Calculated properties

Compound	Symmetry	System	Functional	Remark	Result
ordered In0.2Al0.8P	R3m	biaxial ε∥ = -0.5%, (0001) plane	DFT (PBEsol)	-	lowest optical phonon at the zone centre (negative if imaginary) 48.87 cm⁻¹; mean lattice thermal conductivity at 300 K 29.64 W/(m K); lattice thermal conductivity across the c axis at 300 K 38.25 W/(m K); mean lattice thermal conductivity at 300 K with a single isotope of each element 29.68 W/(m K)
RuPtO4	Cmmm	at 4 GPa	HSE06 hybrid DFT	-	calculated band gap 0.00 eV
V7Ge	Pm-3	-	HISS	-	lowest optical phonon at the zone centre (negative if imaginary) 133.6 cm⁻¹
Ca2Al3SnGe4	Cm	-	PET-MAD-S 1.6 (machine-learned potential)	-	elastic Debye temperature 298.2 K
Zn2HgS3	I212121	-	HSE06 hybrid DFT	-	calculated band gap 1.18 eV
Na2RbPS4	I-42m	-	DFT (PBEsol)	-	calculated band gap 2.53 eV
Cd3SnSe4	I-42m	-	HSEsol	doubtful: the cell is unstable against strain in DFT	elastic constant C11 58.15 GPa; elastic constant C12 45.91 GPa; elastic constant C13 45.38 GPa; elastic constant C33 57.40 GPa; elastic constant C44 -14.62 GPa
CsSnF2Br	Cm	+1.5% [010] uniaxial strain	HSE06 hybrid DFT	-	calculated band gap 3.81 eV
InB2P2Sb	P3m1	-	BEEF-vdW	without LO-TO splitting	top optical phonon 677 cm⁻¹
TaNiCo4	F-43m	-	DFT (PBEsol)	-	volume 11.4 Å³ per atom
Ca2MoCuN2	Pmmm	-	PET-OMat-S (machine-learned potential)	-	energy of formation -0.30 eV per atom
ordered Mg0.8Hg0.2S	R3m	-	DFT (PBEsol)	-	mean electron mass 0.20 electron masses